| crystal | case | theory | remark | result |
|---|---|---|---|---|
| HF attack on cluster-modeled low-k organosilicate (SiF3-CH3) in water with Si-C bond rupture | plus 6 explicit H2O, etchant conc. 1 M, proceeding associatively on a path other than the lowest found | ωB97M-V/SMD//B3LYP-D4 | this method missed its lab check | Gibbs energy barrier at 25 °C (largest rise from the reactants or any minimum reached first) 144.9 kJ/mol |
| aqueous reaction of water with the SiCN model cluster Si(CH3)(OH)2-NHSiH3 that breaks the Si–N bond | associative mechanism, in pure water, 3 extra water molecules treated explicitly | ωB97M-V/C-PCM//B3LYP-D4 | this method missed its lab check; ωB97M-V's Si-N barriers are far below those from measured etch rates | Gibbs energy barrier at 25 °C (largest rise from the reactants or any minimum reached first) 101.0 kJ/mol; log10 of the Eyring rate per bond in s⁻¹ (25 °C, in pure water) -4.9 |
| In–O bond cleavage in In(OH)2(H2O)-OIn(OH)2(H2O) (a cluster model of In2O3) by HF together with H3O⁺ in aqueous solution | extra explicit H2O: 3, etchant: 1 M and pre-associated, path: alternative to the lowest found, first step: metal binds the incoming group | PBE0-D3(BJ)/SMD//B3LYP-D4 | this method missed its lab check; the metal has fewer neighbors than in many solids, so may react far more easily than its film; the metal may hold too few waters; ωB97M-V's barriers on metals are below measured ones; forms with a further bridge, which can be much lower, were left out | Gibbs energy barrier at 25 °C (largest rise from the reactants or any minimum reached first) 53.5 kJ/mol |
| the aqueous oxidation of the Si-Ge bond of SiH2(OH)-Ge(SiH3)3 (a cluster model of SiGe) by peracetic acid | 3 further explicit waters, etchant at 1 mol/L, multistep oxidation | PBE0-D3(BJ)/SMD//B3LYP-D4 | this method missed its lab check; ωB97M-V's barriers for Ge and SiGe are far above those from measured etch rates | Gibbs energy barrier at 25 °C (largest rise from the reactants or any minimum reached first) 66.2 kJ/mol; log10 of the Eyring rate per bond in s⁻¹ (25 °C, 1 mol/L of etchant) 1.2 |
| aqueous Si(OH)2O(SiH2O) + H3PO4 ring-opening reaction (Si–O scission at Si(OH)2-O, cluster model of strained SiO2) | microsolvated by 3 extra waters, 1 mol/L etchant, associative route | r2SCAN-D4/SMD//B3LYP-D4 | this method missed its lab check | Gibbs energy barrier at 25 °C (largest rise from the reactants or any minimum reached first) 25.0 kJ/mol; log10 of the Eyring rate per bond in s⁻¹ (25 °C, 1 mol/L of etchant) 8.4 |
| Si-N bond scission by aqueous H3PO4 in Si(NHSiH3)3-NH2 (a model cluster for Si3N4) | microsolvated by 3 extra waters, 1 mol/L etchant, associative route | ωB97M-V/SMD//B3LYP-D4 | this method missed its lab check; ωB97M-V's Si-N barriers are far below those from measured etch rates | Gibbs energy barrier at 25 °C (largest rise from the reactants or any minimum reached first) 23.8 kJ/mol; log10 of the Eyring rate per bond in s⁻¹ (25 °C, 1 mol/L of etchant) 8.6 |
| the aqueous oxidation of the Si-Ge bond of SiH(GeH3)(SiH3)-GeH3 (a cluster model of SiGe) by H2O2 | 3 further explicit waters, etchant at 1 mol/L, multistep oxidation | ωB97M-V/C-PCM//B3LYP-D4 | this method missed its lab check; ωB97M-V's barriers for Ge and SiGe are far above those from measured etch rates | Gibbs energy barrier at 25 °C (largest rise from the reactants or any minimum reached first) 148.5 kJ/mol; log10 of the Eyring rate per bond in s⁻¹ (25 °C, 1 mol/L of etchant) -13.2 |
| HF2⁻-induced splitting of the Ge–N bond in the oxidized germanium nitride surface model Ge(OH)3-NHGe(OH)3 under aqueous conditions | plus 3 explicit H2O, etchant conc. 1 M, proceeding associatively on a path other than the lowest found | r2SCAN-D4/SMD//B3LYP-D4 | this method missed its lab check | Gibbs energy barrier at 25 °C (largest rise from the reactants or any minimum reached first) 27.8 kJ/mol |
| acid hydrolysis of the Ge–O bond in the GeO2 cluster model Ge(OH)3-OGe(OH)3 by aqueous H3O⁺ | plus 3 explicit H2O, etchant conc. 1 M, proceeding associatively on a path other than the lowest found | ωB97M-V/SMD//B3LYP-D4 | this method missed its lab check; probably too high, as the hydronium must stay beside the bond | Gibbs energy barrier at 25 °C (largest rise from the reactants or any minimum reached first) 55.4 kJ/mol |
| Si–C bond cleavage in SiF3-CH2SiH3 (SiC or SiCO cluster model) via acid hydrolysis with H3O⁺ in water | plus 3 explicit H2O, etchant conc. 1 M, proceeding associatively on a path other than the lowest found | LC-ωPBE-D3(BJ)/SMD//B3LYP-D4 | this method missed its lab check; probably too high, as the hydronium must stay beside the bond | Gibbs energy barrier at 25 °C (largest rise from the reactants or any minimum reached first) 183.5 kJ/mol |
| the aqueous cleavage of the Ga-As bond of Ga(OH)2(H2O)-AsH2 (a cluster model of GaAs) by OH⁻ | 2 further explicit waters, etchant at 1 mol/L, an alternative to the lowest path found, hydrolysis | ωB97M-V/C-PCM//B3LYP-D4 | this method missed its lab check; the metal has fewer neighbors than in many solids, so may react far more easily than its film; the metal may hold too few waters; ωB97M-V's barriers on metals are below measured ones | Gibbs energy barrier at 25 °C (largest rise from the reactants or any minimum reached first) 150.1 kJ/mol |
| cleavage of the Si–Sn bond by aqueous HF2⁻ in the SiH3-SnH3 cluster model of SiGeSn | microsolvated by 3 extra waters, 1 mol/L etchant, associative route | ωB97M-V/SMD//B3LYP-D4 | this method missed its lab check | Gibbs energy barrier at 25 °C (largest rise from the reactants or any minimum reached first) 59.9 kJ/mol; log10 of the Eyring rate per bond in s⁻¹ (25 °C, 1 mol/L of etchant) 2.3; log10 of the second-order Eyring rate constant per bond in L mol⁻¹ s⁻¹ (25 °C, dilute limit) 2.3 |